Computed values

[HSE06@PBE] SnGeSe2 (Pmc2_1, no. 26), sheet, 2 monolayers (remark: doubtful): electron affinity (EA) = 3.76 eV
[DFT-LDA] GeSiO4 (Pmn2_1, no. 31), (100) surface, thickness t = 8.3 Å: electron affinity (EA) = 6.09 eV
[DFT-LDA] MgSiO3 (C2/m, no. 12), (100) surface, thickness t = 10.3 Å: electron affinity (EA) = 3.73 eV
[r2SCAN meta-GGA] ScSbSeTe2, sheet (remark: doubtful): electron affinity (EA) = 4.10 eV
[WC] α-Al2O3 (R-3c, no. 167), (0001) surface, thickness t = 4.3 Å: electron affinity (EA) = 2.17 eV [lab value: Al2O3 (phase not stated): electron affinity = 1.92 eV]
[DFT (PBEsol)] LiBeAs (P4/nmm, no. 129), (100) surface, thickness t = 5.6 Å: electron affinity (EA) = 3.82 eV
[DFT (PBE)] Bi6Te6SeS2, sheet: electron affinity (EA) = 4.55 eV
[DFT (PBE)] SrCaH4, (010) film, about 14 Å thick (on the ordered crystal's own axes), with Cl for the outermost H: electron affinity (EA) = 2.49 eV